Simulation summary

In0.5625Al0.4375As0.9375P0.0625/In0.625Ga0.375As on In0.625Ga0.375As(001) by HSE06+SOC => CBO (second layer relative to the first layer) -0.537 eV, VBO (first layer relative to the second layer) -0.226 eV, computed bandgap of the first layer 1.28 eV, computed bandgap of the second layer 0.520 eV
Pd₇Se₂(001) [P2₁/c]/SiGe(110) [F4̄3m] stack by r2SCAN+rVV10 => smallest cross-interface atomic separation 2.27 angstrom, interfacial dipole shift -0.0858 eV
zabuyelite-structured Li₂CO₃(001)/Rh(111) interface by r2SCAN+rVV10 => separation between the metal and substrate slabs 2.47 angstrom
MoS₂(0001) [P6₃/mmc]/SrF₂(111) [Fm3̄m] by r2SCAN+rVV10 with HSE06 band edges => VBO (film relative to the substrate) 3.80 eV, CBO (film relative to the substrate) -3.82 eV
MnNb on amorphous Al2O3 by DFT (r2SCAN) (remark: a learned potential made the glass; this method failed a lab check: effective work function on HfO₂) => EWF 3.92 eV
Cmce P(010) on Pbcn CaB2O4(101) by r2SCAN+rVV10 with HSE06 band edges => VBO (film relative to the substrate) 3.77 eV, CBO (film relative to the substrate) -3.06 eV
I-42d AgInTe2(001) on P42/mnm FeF2(001) by r2SCAN+rVV10 with HSE06 band edges => VBO (film relative to the substrate) 0.567 eV, CBO (film relative to the substrate) -2.35 eV
P42/mnm SnO2(101) on P42/mnm TiO2(100) by r2SCAN+rVV10 => interfacial work of separation 2.75 J/m2, smallest cross-interface atomic separation 1.99 angstrom, interfacial dipole shift 0.00533 eV
Y₂Ti₂O₇(110) [Fd3̄m]/InP(110) [F4̄3m] by r2SCAN+rVV10 with HSE06 band edges => VBO (film relative to the substrate) -3.07 eV, CBO (film relative to the substrate) 0.0454 eV
YNi₂(111) [Fd3̄m]/TiSi₂(010) [Fddd] stack by r2SCAN+rVV10 => interfacial work of separation 3.61 J/m2, smallest cross-interface atomic separation 2.34 angstrom, work function of the film minus that of the substrate -1.92 eV
LaAlO₃(100) [Pm3̄m]/Cs₂S(100) [Pnma] by r2SCAN+rVV10 with HSE06 band edges => VBO (film relative to the substrate) -1.01 eV, CBO (film relative to the substrate) 0.640 eV
HfO₂(001) (tetragonal zirconia type)/Ni(111) interface by r2SCAN+rVV10 => separation between the metal and substrate slabs 1.67 angstrom
C2/m NbTe2(20-1) on R-3m RbNdO2(0001) by r2SCAN+rVV10 with HSE06 band edges (remark: this method failed a lab check: a barrier's change between two metals on one substrate; 4f levels left out) => electron barrier height 4.05 eV, hole barrier height 0.738 eV
zinc in copper at 800 K by DFT (r2SCAN) => free energy of grain boundary segregation -0.144 eV, E_seg,min -0.183 eV, volume change per solute atom 1.91 Å3
Pm-3m ZrRu(110) on Cmc21 Si2N2O(010) by r2SCAN+rVV10 => smallest cross-interface atomic separation 2.22 angstrom, interfacial dipole shift -0.149 eV
Fm-3m TaN(100) on Fm-3m TaC(100) by r2SCAN+rVV10 => interfacial work of separation 3.74 J/m2, smallest cross-interface atomic separation 2.22 angstrom, work function of the film minus that of the substrate -0.494 eV